Simulation summary

At the r2SCAN+rVV10 level, a free-standing (001) film of 6 cation layers cut from antipolar orthorhombic (Pbca) Hf0.5Zr0.5O2 (indexed on a 10.0 × 5.2 × 5.1 Å cell, Hf and Zr in alternate planes, bare, doped with 2 Y for Hf and 1 O vacancy per 53 Å² cell, dopants in the second cation layer) (remark: not checked against measurements; includes a lasting rearrangement of the host) shows a dopant-induced mean bond-vector change of cation layer 1 (layers counted from the face near the dopants) of 0.94 Å, a dopant-induced mean bond-vector change of cation layer 2 (layers counted from the face near the dopants) of 0.90 Å, a dopant-induced mean bond-vector change of cation layer 3 (layers counted from the face near the dopants) of 0.36 Å, a dopant-induced mean bond-vector change of cation layer 4 (layers counted from the face near the dopants) of 0.06 Å, a dopant-induced mean bond-vector change of cation layer 5 (layers counted from the face near the dopants) of 0.02 Å and a dopant-induced mean bond-vector change of cation layer 6 (layers counted from the face near the dopants) of 0.01 Å. At the r2SCAN+rVV10 level, a freestanding Hf₀.₅Zr₀.₅O₂ membrane with (100) faces and 6 cation layers, derived from the polar oIII polymorph (Pca2_1) (polar axis c, Hf and Zr in alternate planes, 1×2 cell, bare, doped with 1 Sr for Hf and 1 O vacancy per 51 Å² cell, dopants in the middle layers) (remark: not checked against measurements) shows an average bond-vector distortion on doping, cation layer 1 counted from the higher-vacuum-level face of the undoped film of 0.42 Å, an average bond-vector distortion on doping, cation layer 2 counted from the higher-vacuum-level face of the undoped film of 0.48 Å, an average bond-vector distortion on doping, cation layer 3 counted from the higher-vacuum-level face of the undoped film of 0.43 Å, an average bond-vector distortion on doping, cation layer 4 counted from the higher-vacuum-level face of the undoped film of 0.16 Å, an average bond-vector distortion on doping, cation layer 5 counted from the higher-vacuum-level face of the undoped film of 0.04 Å and an average bond-vector distortion on doping, cation layer 6 counted from the higher-vacuum-level face of the undoped film of 0.03 Å.